Calculated properties

With RPBE//r²SCAN+rVV10, we obtain for the reaction N-H* + AlMe3 → N-AlMe2* + CH4 (first ligand exchange) on AlN(10-10) surface terminated by one NH2 per top-layer Al and one H per top-layer N (surface cell area 0.93 nm²) (remark: r2SCAN+rVV10 missed its lab check on barriers; a higher saddle may lie on the way; other bonds change too) an energy barrier measured from the adsorbed state of 0.94 eV, a TS energy vs. separated reactants of 0.76 eV and a reverse activation energy from the adsorbed products of 1.04 eV.
With optB88-vdW//r²SCAN+rVV10, we obtain for the reaction BuSH → SH* + C4H9* (BuSH = butanethiol) on Ru(0001), with a full layer of H in fcc hollows (1.01 nm² cell) (remark: r2SCAN+rVV10 missed its lab check on barriers) a reaction barrier from the adsorbed state of 1.67 eV and an apparent activation energy relative to the separated reactants of 0.99 eV.
With HSE06-D3(BJ)//r²SCAN+rVV10, we obtain for the etch step (*N)2(*NH)GeF + HF(g) → (*N)2GeF2···*NH2 (HF adding across the Ge-N back bond (to *NH); Ge in place of the reacting Si atom) on β-Si3N4(0001) surface with 6.0 NH2 groups and 6.0 NH groups per nm² (1.50 nm² supercell) (remark: r2SCAN+rVV10 missed its lab check on barriers; a higher saddle may lie on the way) an activation energy Ea with respect to the adsorbed reactant state of 1.13 eV, an ETS (relative to separated reactants) of 0.41 eV and an activation energy of the reverse reaction of 0.40 eV.
With r²SCAN+rVV10, we obtain for the reaction OH* + aniline → NHPh* + H2O on 4H-SiC(0001), with one OH on each top Si atom (0.98 nm² cell) (remark: this method missed its lab check on barriers; a higher saddle may lie on the way; an unconfirmed saddle; on the hexagonally stacked one of this polytype's two terraces) a reaction barrier from the adsorbed state of 3.31 eV and an apparent activation energy relative to the separated reactants of 2.68 eV.
Calculations on the reaction B2H6(g) → BH3* + BH3(g) (dissociative adsorption) at two neighbouring top atoms (bare Si and bare Si) on otherwise H-covered Si(111) (1.15 nm² cell) with r²SCAN+rVV10 (remark: this method missed its lab check on barriers; a lower path may exist; the products lie above the transition state; the saddle covers only part of the step) yield an energy barrier measured from the adsorbed state of 0.36 eV, a TS energy vs. separated reactants of 0.09 eV and an overall activation energy, largest rise from any state to a later one, with desorption included of 1.15 eV.
With rev-vdW-DF2//r²SCAN+rVV10, we obtain for the etch step (*O)2SiF2 + CF4(g) → (*O)SiF3 + *OCF3 (CF4 breaking the Si-O back bond) on geminal-silanol-terminated α-quartz SiO2(0001) (9.7 OH nm⁻²) (1.44 nm² supercell) (remark: r2SCAN+rVV10 missed its lab check on barriers; a lower path may exist) an activation energy Ea with respect to the adsorbed reactant state of 4.17 eV, an ETS (relative to separated reactants) of 4.03 eV, an activation energy of the reverse reaction of 2.05 eV and an overall Ea (max. rise from any state to a later state) of 4.17 eV.
With ωB97M-V//r²SCAN+rVV10 with a CCSD(T) cluster correction, we obtain for the reaction GeH2(g) + Cl* → GeH2Cl* (insertion in a surface bond) at a surface Ge atom next to Ge on Cl-covered Si(001)-2×1 (surface cell area 2.36 nm²) (remark: not checked against measurements; a barrierless path may exist) an energy barrier measured from the adsorbed state of 0.11 eV, a TS energy vs. separated reactants of -0.33 eV, a reverse reaction barrier of 1.90 eV and an energetic span of the reaction path (largest rise from any state to a later one) of 0.11 eV.
Calculations on the reaction Al-O + NH3 → Al-NH2 + H-O of one molecule with one Al-O bond in Al2O3 (amorphous) (breaking one 1.83 Å bond, chosen for its low saddle-point energy, between an attacked Al with 5 O ligands and a leaving O linking 3 Al at 118° and 148° to the bond) with PBE0-D3(BJ) on r²SCAN+rVV10 geometries (remark: barely checked against measurements; a learned potential made the glass; other bonds change too; probably about 0.2 eV too low, to judge by coupled cluster on molecules; the search is unsure in glasses with a metal) yield an activation energy relative to the molecule's lowest-energy state next to the bond of 0.82 eV.
Calculations on the reaction Et2S → C4H9S* + H* (by C-H scission; Et2S = diethyl sulfide) on clean W(110) (1.13 nm² surface unit cell) with optB88-vdW//r²SCAN+rVV10 (remark: r2SCAN+rVV10 missed its lab check on barriers) yield a reaction barrier from the adsorbed state of 0.74 eV and an apparent activation energy relative to the separated reactants of -1.37 eV.
With r²SCAN on r²SCAN+rVV10 geometries, we obtain for the reaction Si-H + H2O → Si-OH + H2 of one molecule with one Si-H bond in hydrogenated a-Si containing 10 atomic percent hydrogen (represented by H12Si108) (at one 1.49 Å bond picked as typical, with the attacked Si bonded to H at 1.49, H at 1.49, Si at 2.34 and Si at 2.36 Å, and the leaving H to 1 Si) (remark: barely checked against measurements; a learned potential made the glass; probably about 0.2 eV too low, to judge by coupled cluster on molecules) an activation energy relative to the molecule's lowest-energy state next to the bond of 0.99 eV.
With HSE06-D3(BJ)//r²SCAN+rVV10, we obtain for the reaction Ru(EtCp)* + H2 → RuH* + EtCpH on hydroxylated monoclinic ZrO2(-111), with 4.5 bridging OH per nm², carrying the product of O-H* + Ru(EtCp)2 → O-Ru(EtCp)* + EtCpH (1.33 nm² cell) (remark: not checked against measurements; a lower path may exist; the precursor's own reaction is doubtful) a reaction barrier from the adsorbed state of 1.36 eV and an apparent activation energy relative to the separated reactants of 1.14 eV.
Calculations on the etch step CF4(g) → CF3 (on 1 O and 1 Sr) + F (on 4 Sr and 1 Ti) (CF4 breaking its C-F bond) on clean SrO-terminated (001) surface of tetragonal SrTiO3 (surface unit cell of 1.21 nm²) with HSE06-D3(BJ)//r²SCAN+rVV10 (remark: not checked against measurements) yield an energy barrier from the adsorbed state of 1.80 eV, an ETS relative to the separated reactants of 1.53 eV, an Ea,rev of 4.77 eV and an effective barrier, defined as the largest rise from any state to a later state of 1.80 eV.
Calculations on the reaction MoO2Cl2 → MoO2Cl* + Cl* (dissociative adsorption) on wurtzite-structured ZnO(10-10) with no adsorbates (surface cell area 1.34 nm²) with RPBE//r²SCAN+rVV10 (remark: r2SCAN+rVV10 missed its lab check on barriers; a lower path may exist) yield an energy barrier measured from the adsorbed state of 0.40 eV, a TS energy vs. separated reactants of -0.60 eV and a reverse reaction barrier of 0.76 eV.
Calculations on the reaction H2 → H* + H* (on the surface's metal atoms) on bare TiN(100) (1.16 nm² cell) with rev-vdW-DF2//r²SCAN+rVV10 (remark: r2SCAN+rVV10 missed its lab check on barriers) yield a reaction barrier from the adsorbed state of 1.27 eV and an apparent activation energy relative to the separated reactants of 1.16 eV.
Calculations on the etch step *PtO + *O → PtO2(g) (the Pt is an adatom, and takes O from the terrace) on Pt(111) with 8.4 O per nm² on its terrace (1.07 nm² cell) with RPBE//r²SCAN+rVV10 (remark: not checked against measurements; the saddle may be that of another motion) yield an Ea of 0.36 eV, a reverse activation energy from the adsorbed products of 1.93 eV and an overall energy barrier, desorption included (largest energy rise from any state to any later state) of 0.42 eV.
Calculations on the etch step *OH + *OH → *O + H2O(g) (H2O forming from OH and a neighbouring OH; once the site has reacted with 2 HF) on bare rutile TiO2(110) (1.15 nm² cell) with ωB97M-V//r²SCAN+rVV10 (remark: not checked against measurements; sensitive to the slab's thickness; the initial surface may have a lower form) yield an Ea of 1.56 eV and a reverse activation energy from the adsorbed products of 0.98 eV.